First-principles data

1. bare Cu(111) versus amorphous Si2N2O with 1.7 NH2, 3.4 OH and 3.4 NH per nm², initial uptake of HfCl4 after the inhibitor (dimethylamino)trimethylsilane (100 Pa; a full layer wherever it stays), precursor at 10 Pa: transition-state theory on r²SCAN+rVV10 (no better than guessing on published processes) (remark: this method missed its lab check on sticking probabilities; first steps on ideal surfaces, not a film's selectivity; one patch of a glass that a learned potential made; the limits are for a further step that takes 1 s or no time; the slab has a lower form; this approach missed its lab check on selectivity; uptake on Si2N2O may be too low) lower bound on the uptake rate on Cu(111) relative to that on Si2N2O at 150 °C, as log10 20.1, lower bound on the uptake rate on Cu(111) relative to that on Si2N2O at 250 °C, as log10 14.2, lower bound on the uptake rate on Cu(111) relative to that on Si2N2O at 350 °C, as log10 10.3, upper limit of log10 of the uptake rate on Cu(111) over that on Si2N2O at 150 °C 23.2, upper limit of log10 of the uptake rate on Cu(111) over that on Si2N2O at 250 °C 19.8, upper limit of log10 of the uptake rate on Cu(111) over that on Si2N2O at 350 °C 17.4